orthorhombic Fr2Te3 (space group Cmc2_1, #36), (110) surface plane, 6.9 Å slab | HSE06 | ionization potential 4.4 eV
Hf2ZrS2Se4, neutral S-on-Se antisite (next to 2 Hf and 1 Zr) in a sheet, 27-atom cell | r²SCAN | ionization potential 6.2 eV
lithium bromide, (11-20) film, approximately 8 Å thick, with F on the outermost Br sites | MS2 | ionization potential 6.6 eV
Tl2Se5 (space group C2/m), (010) surface, 12.3 Å film | r²SCAN | ionization potential 4.7 eV
orthorhombic CuNiSbS3 (space group P2_12_12_1, #19), (001) surface plane, 12.1 Å slab | SOGGA | ionization potential 4.9 eV
TeSe (space group P212121), (100) surface, 9.5 Å film | r²SCAN | ionization potential 5.0 eV
rhombohedral scandium sesquitelluride (space group R-3, #148), (11-20) surface plane, 7.0 Å slab | HSEsol | ionization potential 6.1 eV
GaAlSeS (space group P-3m1), sheet, 1 layer | LDA (remark: doubtful) | ionization potential 5.8 eV
orthorhombic KCaClBr2 (space group Cmcm, #63), (100) surface plane, 8.4 Å slab | HSE06 | ionization potential 6.8 eV
BaBi2O6 (space group P-31m), (10-11) surface, 7.4 Å film | LDA | ionization potential 6.5 eV
trigonal titanium(IV) selenide (space group P-3c1, #165), sheet, 2-layer stack | HSE06+D3(BJ) | ionization potential 5.5 eV
monoclinic cadmium metagermanate (space group C2/c, #15), (001) surface plane, 7.9 Å slab | PBEsol | ionization potential 6.6 eV
rhombohedral potassium hexafluorobromate(V) (space group R-3m, #166), (11-20) surface plane, 11.5 Å slab | HSE06 | ionization potential 8.9 eV
monoclinic RuAsSe (space group P2_1/c, #14), (100) surface plane, 11.2 Å slab | HISS | ionization potential 5.7 eV
orthorhombic In3Al2N2P3 (space group Imm2, #44), (010) surface plane, 7.7 Å slab | r²SCAN | ionization potential 4.9 eV
triclinic Ag2PdSnF8 (space group P-1, #2), (110) surface plane, 7.5 Å slab | vdW-DF-cx | ionization potential 6.6 eV
TiSnS3Se (space group Cm), sheet, 2 layers | r²SCAN (remark: doubtful) | ionization potential 6.5 eV
monoclinic Sr2ScBiO6 (space group P2_1/c, #14), (010) surface plane, 8.7 Å slab | HSE06 | ionization potential 6.9 eV
CsAsH (space group C2/m), (010) surface, 5.6 Å film | r²SCAN | ionization potential 1.6 eV
Na2Li2PbSb2, (10-11) film, around 8 Å in thickness, indices relative to the ordered structure's axes, outermost Li exchanged for Ag | HSEsol | ionization potential 4.1 eV
LaBrI2, Se_Br in a sheet, sublattice concentration 1/8 | HISS | ionization potential 7.3 eV
cubic Ba2AuP (space group Fm-3m, #225), (110) surface plane, 8.3 Å slab | r2SCAN+D3(BJ)-ATM+SOC | ionization potential 3.0 eV
monoclinic HfGeN2O (space group Cc, #9), (010) surface plane, 6.2 Å slab | PBEsol (remark: doubtful: the cells may differ in a second way, such as a distortion that only some of them made, so their differences needn't come from the stated change) | ionization potential 5.6 eV
trigonal CsVMo2O8 (space group P-3m1, #164), (10-10) surface plane, 9.8 Å slab | r²SCAN | ionization potential 4.8 eV